compound; system; functional; remark; result
reaction MoI* + H* → Mo* + HI* on Mo/Si-terminated tetragonal MoSi2(110); -; r2SCAN+rVV10//rev-vdW-DF2; this method puts whole depositions too far uphill; reaction energy at infinite separation of the adsorbed species 1.94 eV
surface step HI* + O* → OH* + I* over Si-terminated Mo5Si3(110); -; RPBE//rev-vdW-DF2; not checked against measurements; reaction energy at infinite separation of the adsorbed species -1.40 eV
In2O3 in the amorphous state; reaction In-O + HBr → In-Br + H-O of one molecule with one In-O bond, for one 2.19 Å bond chosen as representative, with 6 O around the In under attack and 4 In around the leaving O, at 97°, 98° and 99° to the bond; r2SCAN on r2SCAN+rVV10 geometries; "the same calculation in r2SCAN+rVV10 missed its lab check on reaction energies; a learned potential made the glass; other bonds change too; the search is unsure in glasses with a metal; the molecule falls apart with no barrier"; Δ_rE relative to the infinitely separated molecule and glass, negative if exoergic 1.54 eV
dissociation of BOC(CF3)(CHC(CF3)(O))* into hfac* and B* on Rh(100); hfac: hexafluoroacetylacetonate; r2SCAN+rVV10//rev-vdW-DF2; not checked against measurements; reaction energy at infinite separation of the adsorbed species 0.06 eV